a-InGaZnO4, O atom (bonded to 1 In, 1 Ga and 2 Zn at 1.94 to 2.21 Å), quenched, defect-free, sample ID 6 by HSE06 on r2SCAN geometries (remark: such values missed their lab check; a learned potential made the glass) -> ¹⁷O quadrupolar coupling constant C_Q -3.37 MHz